PBEsol (partly with r2SCAN force constants) + T-matrix and Boltzmann transport predicts that B incorporated on the In sublattice in bixbyite indium oxide (C2-symmetric In site, charge +2, B relaxed off the site, no free-carrier scattering, 1e20 defects/cm³) (remark: the same calculation in r2SCAN missed its lab check on dopants that give free carriers; the defect's scattering is probably a little low) has a lattice thermal conductivity at 300 K (with only the defect's force-constant change) of 9.00 W/(m K). PBEsol (partly with r2SCAN force constants) + T-matrix and Boltzmann transport predicts that an interstitial F atom in 4H-silicon carbide (4H polytype, charge +1, no free-carrier scattering, 1e20 defects/cm³) (remark: the same calculation in r2SCAN missed its lab check on dopants that give free carriers; the defect's scattering is probably a little low; rough, as an atom is too loosely held to be harmonic) has a lattice thermal conductivity at 300 K (perpendicular to c) of 239 W/(m K) and a lattice thermal conductivity at 300 K (along c) of 221 W/(m K). HSE06 (partly with r2SCAN force constants) + T-matrix and Boltzmann transport predicts that Co incorporated on the Ga sublattice in rhombohedral indium gallium zinc oxide (R3m) (ordered model, neutral, 2 unpaired electrons, 1e20 defects/cm³) (remark: the same calculation in r2SCAN missed its lab check; leaves out scattering by the defect's spin or reorientation; the real, disordered material conducts heat much less well) has a lattice thermal conductivity at 300 K (along c) of 17.6 W/(m K). PBEsol (partly with r2SCAN force constants) + T-matrix and Boltzmann transport predicts that Se incorporated on the N sublattice in β-silicon nitride (2c (on the threefold axis) N site, charge -1, no free-carrier scattering, 1e20 defects/cm³) (remark: the same calculation in r2SCAN missed its lab check on dopants that give free carriers; the defect's scattering is probably a little low; may not be converged in the phonon mesh; this method makes the pure crystal's conductivity far too high) has a lattice thermal conductivity at 300 K (perpendicular to c) of 47.9 W/(m K) and a lattice thermal conductivity at 300 K (along c) of 88.0 W/(m K).